## (11-20) Li2TaNbO6 surface (space group R-3), 7.7 Å film
r2SCAN meta-GGA results
remark: doubtful: the cells may differ in a second way, such as a distortion that only some of them made, so their differences needn't come from the stated change
theoretical band gap Eg: 3.20 eV

## Hg6SeTe5 (space group Cm), (010) surface, 6.8 Å film
PBE+D3 results
theoretical band gap Eg: 0.78 eV

## wurtzite CdS (space group P63mc), (10-10) surface, 14.5 Å film
vdW-DF2 results
theoretical band gap Eg: 1.40 eV
lab value: bulk CdS (greenockite, P63mc): band gap 2.4 eV

## HfGeSi4N8 (space group P1)
DFT (PBEsol) results
theoretical band gap Eg: 2.41 eV